{"formula": "V5TaC6 (010) surface", "sg": "C2/m, no. 12", "case": "4.4 Å thick film", "xc": "DFT-r2SCAN", "mean distance to the nearest neighbour [Å]": 2.040, "distance between the film's outermost nuclei [Å]": 3.074, "shortest distance between two atoms [Å]": 1.973}
{"formula": "Po2Bi2S", "sg": "R-3m", "case": "sheet, 2 layers", "xc": "r2SCAN+D3(BJ)", "ionization energy [eV]": 4.95}
{"formula": "RhLaMgSi2", "sg": "I-4m2, no. 119", "xc": "vdW-DF3-opt1", "remark": "doubtful: it includes the strain energy of another functional's geometry", "formation energy [eV/atom]": -0.75}
{"formula": "CdBeO2 (110) surface", "sg": "I-42d, no. 122", "case": "4.9 Å thick film", "xc": "DFT-HSE06", "electron affinity [eV]": 3.24}
{"formula": "AgCd2TlS4", "sg": "I-42m", "xc": "DFT-r2SCAN", "lattice constant a [Å]": 5.922, "lattice constant c [Å]": 11.66}
{"formula": "NaHgPS4", "sg": "I-4", "case": "(100) surface, 15.9 Å film", "xc": "DFT (LDA)", "remark": "doubtful: the cells may differ in a second way, such as a distortion that only some of them made, so their differences needn't come from the stated change", "ionization energy [eV]": 5.46}
{"formula": "Pt4Ni4Ga", "case": "(100) film, about 8 Å thick (on the ordered crystal's own axes), with Fe for the outermost Ni", "xc": "DFT-HSE06", "net magnetic moment [μB/atom]": 1.08}
{"formula": "SrMg5Y4", "sg": "P4/mmm", "case": "neutral Mg vacancy (site 3 of 3), 40-atom cell", "xc": "r2SCAN+rVV10", "density of states within about 0.4 eV of the Fermi level [states/eV per atom]": 0.982}
{"formula": "Zn4CdMg2O7", "sg": "R3m, no. 160", "case": "neutral vacancy on the Zn sublattice (V_Zn) (site 1 of 4), 42 atoms per supercell", "xc": "DFT-r2SCAN", "mean outward shift of the defect site's first shell of neighbours [Å]": 0.257, "largest shift of a host atom [Å]": 0.334}
{"formula": "MoAl2Sr3O9", "sg": "P-3m1, no. 164", "case": "N incorporated on the O sublattice (N_O) (next to 1 Al and 1 Mo), dopant: N, 11.1%", "xc": "DFT-HSE06", "remark": "doubtful", "computed widest gap near the Fermi level [eV]": 2.591, "net spin moment of the cell [μB]": 0.333, "largest spin moment on one atom [μB]": 0.160}
{"formula": "CdCu2GeSeTe3", "sg": "Cm, no. 8", "xc": "DFT-HSE06", "lattice constant a [Å]": 8.601, "lattice constant b [Å]": 8.647, "lattice constant c [Å]": 7.252, "density [g/cm³]": 5.864, "mean distance to the nearest neighbour [Å]": 2.525, "β of the conventional cell [°]": 125.6}
{"formula": "Mo2ZnMgN4", "sg": "P-3m1, no. 164", "xc": "DFT-HSE06", "computed widest gap near the Fermi level [eV]": 1.343, "computed gap between filled and empty levels [eV]": 1.343}
{"formula": "CsCl-type CoSi", "sg": "Pm-3m", "case": "Cu substituting for Co, 1 in 16", "xc": "DFT-PBEsol", "substitution energy [eV]": 1.64}
{"formula": "monoclinic Pt3Si", "xc": "MGGAC", "density of states within about 0.4 eV of the Fermi level [states/eV per atom]": 0.287}
{"formula": "Bi2Sn3In3Cu4", "sg": "Cm, no. 8", "xc": "DFT-HSE06", "density of states within about 0.4 eV of the Fermi level [states/eV per atom]": 0.321}
{"formula": "D022 VAl3", "sg": "I4/mmm", "xc": "AM05", "remark": "doubtful: the average over energy may be far from the value at the Fermi level itself, and can even change the other way", "density of states within about 0.4 eV of the Fermi level [states/eV per atom]": 0.299}
{"formula": "Bi2SnHg (110) surface", "sg": "Fm-3m, no. 225", "case": "5.4 Å thick film", "xc": "DFT-r2SCAN", "remark": "doubtful", "density of states within about 0.2 eV of the Fermi level [states/eV per atom]": 0.322}
{"formula": "Ni4Sc3Y", "sg": "R-3m, no. 166", "xc": "PET-OMat-S (machine-learned potential)", "volume [Å³/atom]": 16.8}
{"formula": "Nb2W4C3N3", "sg": "P3m1", "xc": "DFT-PBEsol", "density of states within about 0.4 eV of the Fermi level [states/eV per atom]": 0.275}
{"formula": "La2SiO5", "sg": "P21/c", "case": "Hf substituting for La (7-fold site), 1 in 8", "xc": "r2SCAN0", "remark": "doubtful: the result may have an error that comes from the set-up or the analysis", "largest spin moment on one atom [μB]": 0.145}
{"formula": "RuCs4O4 (001) surface", "sg": "I4/m, no. 87", "case": "5.9 Å thick film", "xc": "PBEsol+SOC", "remark": "not the ground state", "largest spin moment on one atom [μB]": 1.261, "largest orbital moment on one atom, in size [μB]": 0.006}
{"formula": "Sn3P4 (11-20) surface", "sg": "R-3m, no. 166", "case": "10.2 Å thick film", "xc": "AM05", "density of states within about 0.2 eV of the Fermi level [states/eV per atom]": 0.317}
{"formula": "GaCu2Ni3", "sg": "Cmmm, no. 65", "case": "neutral vacancy on the Ni sublattice (V_Ni) (next to 6 Cu, 2 Ga and 4 Ni), 36 atoms per supercell", "xc": "SOGGA", "density of states within about 0.4 eV of the Fermi level [states/eV per atom]": 0.721}
{"formula": "AuNi4La2Sb3", "sg": "P-4m2, no. 115", "xc": "PBEsol+DMFT", "largest lasting moment of a d shell in the paramagnet [μB]": 0.064, "largest instantaneous moment of a d shell [μB]": 0.967}